Simulation summary

With PBEsol with spin–orbit coupling, we obtain for tetragonal CaAu₄Cd₂ in I4/mmm a TCR at 300 K of 0.34 % per K, a volume resistivity at 77 K of 2.9 μΩ-cm, a ρ_wire (8 nm, 300 K, best of three axes) of 30 μΩ-cm, a current-weighted electron mean free path at 300 K of 13 nm, a Drude momentum relaxation time at 300 K of 14 fs and an electron thermal conductivity ke at 300 K (WF law) of 54 W/(m K).

Calculations on cubic VW₂Mo in F-43m with r²SCAN yield a TCR at 300 K of 0.39 % per K, a volume resistivity at 77 K of 0.45 μΩ-cm, a ρ_wire (8 nm, 300 K, best of three axes) of 16 μΩ-cm, a current-weighted electron mean free path at 300 K of 21 nm, a Drude momentum relaxation time at 300 K of 22 fs and an electron thermal conductivity ke at 300 K (WF law) of 170 W/(m K).

Calculations on hexagonal ThPtGa in P-62m with r²SCAN yield a TCR at 300 K of 0.34 % per K, a volume resistivity at 77 K of 9.2 μΩ-cm, a ρ_wire (8 nm, 300 K, best of three axes) of 50 μΩ-cm, a current-weighted electron mean free path at 300 K of 8.5 nm, a Drude momentum relaxation time at 300 K of 14 fs and an electron thermal conductivity ke at 300 K (WF law) of 17 W/(m K).

Calculations on tetragonal YRh₂B₂C in I4/mmm with r²SCAN yield a TCR at 300 K of 0.41 % per K, a volume resistivity at 77 K of 2.3 μΩ-cm, a ρ_wire (8 nm, 300 K, best of three axes) of 31 μΩ-cm, a current-weighted electron mean free path at 300 K of 8.2 nm, a Drude momentum relaxation time at 300 K of 12 fs and an electron thermal conductivity ke at 300 K (WF law) of 40 W/(m K).

Calculations on orthorhombic YPdZn in Pnma with r²SCAN yield a TCR at 300 K of 0.35 % per K, a volume resistivity at 77 K of 5.2 μΩ-cm, a ρ_wire (8 nm, 300 K, best of three axes) of 25 μΩ-cm, a current-weighted electron mean free path at 300 K of 6.6 nm, a Drude momentum relaxation time at 300 K of 11 fs and an electron thermal conductivity ke at 300 K (WF law) of 27 W/(m K).

With r²SCAN, we obtain for tetragonal Pt₂CuAl in P4/mmm a TCR at 300 K of 0.35 % per K, a volume resistivity at 77 K of 2.1 μΩ-cm, a ρ_wire (8 nm, 300 K, best of three axes) of 27 μΩ-cm, a current-weighted electron mean free path at 300 K of 20 nm, a Drude momentum relaxation time at 300 K of 23 fs and an electron thermal conductivity ke at 300 K (WF law) of 66 W/(m K).

With r²SCAN, we obtain for hexagonal YRh₂Si in P6₃/mmc a TCR at 300 K of 0.37 % per K, a volume resistivity at 77 K of 5.8 μΩ-cm, a ρ_wire (8 nm, 300 K, best of three axes) of 21 μΩ-cm, a current-weighted electron mean free path at 300 K of 7.5 nm, a Drude momentum relaxation time at 300 K of 14 fs and an electron thermal conductivity ke at 300 K (WF law) of 20 W/(m K).

Calculations on tetragonal Sr₇Bi₃O₂ in I4/mmm with PBEsol with spin–orbit coupling yield a TCR at 300 K of 0.35 % per K, a volume resistivity at 77 K of 18 μΩ-cm, a ρ_wire (8 nm, 300 K, best of three axes) of 110 μΩ-cm, a current-weighted electron mean free path at 300 K of 6.3 nm, a Drude momentum relaxation time at 300 K of 15 fs and an electron thermal conductivity ke at 300 K (WF law) of 8.3 W/(m K).

With r²SCAN, we obtain for rhombohedral Ni₂AuSn₄ in R-3m a TCR at 300 K of 0.35 % per K, a volume resistivity at 77 K of 1.8 μΩ-cm, a ρ_wire (8 nm, 300 K, best of three axes) of 20 μΩ-cm, a current-weighted electron mean free path at 300 K of 14 nm, a Drude momentum relaxation time at 300 K of 15 fs and an electron thermal conductivity ke at 300 K (WF law) of 74 W/(m K).

Calculations on Heusler ScNi₂Al with r²SCAN yield a TCR at 300 K of 0.36 % per K, a volume resistivity at 77 K of 2.3 μΩ-cm, a ρ_wire (8 nm, 300 K, best of three axes) of 18 μΩ-cm, a current-weighted electron mean free path at 300 K of 7.3 nm, a Drude momentum relaxation time at 300 K of 12 fs and an electron thermal conductivity ke at 300 K (WF law) of 55 W/(m K).

Calculations on cubic ordered W₀.₂₅Mo₀.₇₅ in Fm-3m with PBEsol with spin–orbit coupling yield a TCR at 300 K of 0.38 % per K, a volume resistivity at 77 K of 0.82 μΩ-cm, a ρ_wire (8 nm, 300 K, best of three axes) of 18 μΩ-cm, a current-weighted electron mean free path at 300 K of 12 nm, a Drude momentum relaxation time at 300 K of 12 fs and an electron thermal conductivity ke at 300 K (WF law) of 100 W/(m K).

Calculations on orthorhombic TiCuGe in Pnma with r²SCAN yield a TCR at 300 K of 0.37 % per K, a volume resistivity at 77 K of 7.9 μΩ-cm, a ρ_wire (8 nm, 300 K, best of three axes) of 53 μΩ-cm, a current-weighted electron mean free path at 300 K of 3.7 nm, a Drude momentum relaxation time at 300 K of 13 fs and an electron thermal conductivity ke at 300 K (WF law) of 13 W/(m K).

Calculations on orthorhombic YSn₂ in Cmcm with PBEsol with spin–orbit coupling yield a TCR at 300 K of 0.35 % per K, a volume resistivity at 77 K of 4.0 μΩ-cm, a ρ_wire (8 nm, 300 K, best of three axes) of 30 μΩ-cm, a current-weighted electron mean free path at 300 K of 8.0 nm, a Drude momentum relaxation time at 300 K of 9.8 fs and an electron thermal conductivity ke at 300 K (WF law) of 36 W/(m K).

Calculations on Sc3Ru2Pd in P4/mmm with r²SCAN yield a TCR at 300 K of 0.37 % per K, a volume resistivity at 77 K of 1.0 μΩ-cm, a ρ_wire (8 nm, 300 K, best of three axes) of 18 μΩ-cm, a current-weighted electron mean free path at 300 K of 21 nm, a Drude momentum relaxation time at 300 K of 28 fs and an electron thermal conductivity ke at 300 K (WF law) of 97 W/(m K).

With r²SCAN, we obtain for tetragonal BaNiSn₃ in I4mm a TCR at 300 K of 0.35 % per K, a volume resistivity at 77 K of 4.1 μΩ-cm, a ρ_wire (8 nm, 300 K, best of three axes) of 39 μΩ-cm, a current-weighted electron mean free path at 300 K of 10 nm, a Drude momentum relaxation time at 300 K of 13 fs and an electron thermal conductivity ke at 300 K (WF law) of 35 W/(m K).

With r²SCAN, we obtain for tetragonal LaPd₂Si₂ in I4/mmm a TCR at 300 K of 0.36 % per K, a volume resistivity at 77 K of 3.0 μΩ-cm, a ρ_wire (8 nm, 300 K, best of three axes) of 18 μΩ-cm, a current-weighted electron mean free path at 300 K of 7.6 nm, a Drude momentum relaxation time at 300 K of 10 fs and an electron thermal conductivity ke at 300 K (WF law) of 42 W/(m K).

With r²SCAN, we obtain for cubic Zr₆Pd₇Al₁₆ in Fm-3m a TCR at 300 K of 0.36 % per K, a volume resistivity at 77 K of 8.4 μΩ-cm, a current-weighted electron mean free path at 300 K of 8.8 nm, a Drude momentum relaxation time at 300 K of 14 fs, an electron thermal conductivity ke at 300 K (WF law) of 15 W/(m K) and an intraband plasma frequency Ωp of 2.7 eV.

With r²SCAN, we obtain for hexagonal WCoP₂ in P6₃/mmc a TCR at 300 K of 0.39 % per K, a volume resistivity at 77 K of 3.3 μΩ-cm, a ρ_wire (8 nm, 300 K, best of three axes) of 27 μΩ-cm, a current-weighted electron mean free path at 300 K of 5.0 nm, a Drude momentum relaxation time at 300 K of 9.3 fs and an electron thermal conductivity ke at 300 K (WF law) of 28 W/(m K).

Calculations on Ti4N3 in Cmmm with r²SCAN yield a TCR at 300 K of 0.46 % per K, a volume resistivity at 77 K of 1.7 μΩ-cm, a ρ_wire (8 nm, 300 K, best of three axes) of 38 μΩ-cm, a current-weighted electron mean free path at 300 K of 4.4 nm, a Drude momentum relaxation time at 300 K of 9.9 fs and an electron thermal conductivity ke at 300 K (WF law) of 25 W/(m K).

Calculations on cubic NiCu₇ in Fm-3m with r²SCAN yield a TCR at 300 K of 0.37 % per K, a volume resistivity at 77 K of 0.37 μΩ-cm, a ρ_wire (8 nm, 300 K, best of three axes) of 15 μΩ-cm, a current-weighted electron mean free path at 300 K of 38 nm, a Drude momentum relaxation time at 300 K of 45 fs and an electron thermal conductivity ke at 300 K (WF law) of 260 W/(m K).

With PBEsol with spin–orbit coupling, we obtain for tetragonal InBi (indium bismuthide) in P4/nmm a TCR at 300 K of 0.34 % per K, a volume resistivity at 77 K of 18 μΩ-cm, a ρ_wire (8 nm, 300 K, best of three axes) of 120 μΩ-cm, a current-weighted electron mean free path at 300 K of 13 nm, a Drude momentum relaxation time at 300 K of 19 fs and an electron thermal conductivity ke at 300 K (WF law) of 9.4 W/(m K).

With r²SCAN, we obtain for orthorhombic LaNi₂AsN in Cmcm a TCR at 300 K of 0.39 % per K, a volume resistivity at 77 K of 4.8 μΩ-cm, a ρ_wire (8 nm, 300 K, best of three axes) of 48 μΩ-cm, a current-weighted electron mean free path at 300 K of 4.3 nm, a Drude momentum relaxation time at 300 K of 13 fs and an electron thermal conductivity ke at 300 K (WF law) of 19 W/(m K).

Calculations on orthorhombic LaNiAg in Cmcm with r²SCAN yield a TCR at 300 K of 0.35 % per K, a volume resistivity at 77 K of 8.0 μΩ-cm, a ρ_wire (8 nm, 300 K, best of three axes) of 45 μΩ-cm, a current-weighted electron mean free path at 300 K of 4.4 nm, a Drude momentum relaxation time at 300 K of 8.0 fs and an electron thermal conductivity ke at 300 K (WF law) of 19 W/(m K).

Calculations on orthorhombic Nb₈Ge in Fmmm with r²SCAN yield a TCR at 300 K of 0.36 % per K, a volume resistivity at 77 K of 13 μΩ-cm, a ρ_wire (8 nm, 300 K, best of three axes) of 73 μΩ-cm, a current-weighted electron mean free path at 300 K of 2.0 nm, a Drude momentum relaxation time at 300 K of 5.0 fs and an electron thermal conductivity ke at 300 K (WF law) of 9.5 W/(m K).

With r²SCAN, we obtain for rhombohedral ordered YSb₀.₂P₀.₈ in R-3m a TCR at 300 K of 0.38 % per K, a volume resistivity at 77 K of 4.7 μΩ-cm, a ρ_wire (8 nm, 300 K, best of three axes) of 69 μΩ-cm, a current-weighted electron mean free path at 300 K of 18 nm, a Drude momentum relaxation time at 300 K of 27 fs and an electron thermal conductivity ke at 300 K (WF law) of 21 W/(m K).

With r²SCAN, we obtain for orthorhombic Y₂HfN₃ in Immm a TCR at 300 K of 0.46 % per K, a volume resistivity at 77 K of 1.2 μΩ-cm, a ρ_wire (8 nm, 300 K, best of three axes) of 29 μΩ-cm, a current-weighted electron mean free path at 300 K of 10 nm, a Drude momentum relaxation time at 300 K of 11 fs and an electron thermal conductivity ke at 300 K (WF law) of 46 W/(m K).

With r²SCAN, we obtain for hexagonal SmPtAs in P6₃/mmc a TCR at 300 K of 0.35 % per K, a volume resistivity at 77 K of 11 μΩ-cm, a ρ_wire (8 nm, 300 K, best of three axes) of 81 μΩ-cm, a current-weighted electron mean free path at 300 K of 8.0 nm, a Drude momentum relaxation time at 300 K of 14 fs and an electron thermal conductivity ke at 300 K (WF law) of 14 W/(m K).

Calculations on cubic Au₂Bi in Fd-3m with r²SCAN yield a TCR at 300 K of 0.34 % per K, a volume resistivity at 77 K of 16 μΩ-cm, a ρ_wire (8 nm, 300 K, best of three axes) of 87 μΩ-cm, a current-weighted electron mean free path at 300 K of 3.7 nm, a Drude momentum relaxation time at 300 K of 3.9 fs and an electron thermal conductivity ke at 300 K (WF law) of 11 W/(m K).

Calculations on tetragonal KCu₄S₃ in P4/mmm with r²SCAN yield a TCR at 300 K of 0.35 % per K, a volume resistivity at 77 K of 15 μΩ-cm, a ρ_wire (8 nm, 300 K, best of three axes) of 81 μΩ-cm, a current-weighted electron mean free path at 300 K of 4.0 nm, a Drude momentum relaxation time at 300 K of 13 fs and an electron thermal conductivity ke at 300 K (WF law) of 9.4 W/(m K).

Calculations on ZrCu4Zn in F-43m with r²SCAN yield a TCR at 300 K of 0.36 % per K, a volume resistivity at 77 K of 7.5 μΩ-cm, a ρ_wire (8 nm, 300 K, best of three axes) of 98 μΩ-cm, a current-weighted electron mean free path at 300 K of 13 nm, a Drude momentum relaxation time at 300 K of 36 fs and an electron thermal conductivity ke at 300 K (WF law) of 16 W/(m K).

With r²SCAN, we obtain for La7Ni3 in P63mc a TCR at 300 K of 0.34 % per K, a volume resistivity at 77 K of 88 μΩ-cm, a ρ_wire (8 nm, 300 K, best of three axes) of 310 μΩ-cm, a current-weighted electron mean free path at 300 K of 0.89 nm, a Drude momentum relaxation time at 300 K of 4.0 fs and an electron thermal conductivity ke at 300 K (WF law) of 1.9 W/(m K).

Calculations on monoclinic Sc₆SiSe₅ in C2/m with r²SCAN yield a TCR at 300 K of 0.37 % per K, a volume resistivity at 77 K of 3.8 μΩ-cm, a ρ_wire (8 nm, 300 K, best of three axes) of 52 μΩ-cm, a current-weighted electron mean free path at 300 K of 6.4 nm, a Drude momentum relaxation time at 300 K of 12 fs and an electron thermal conductivity ke at 300 K (WF law) of 25 W/(m K).